Simulation summary

Calculations on Ir₂TaZr(110) [#123] (10.5 Å thick film) with HSE06 yield a calculated band gap of 0.00 eV.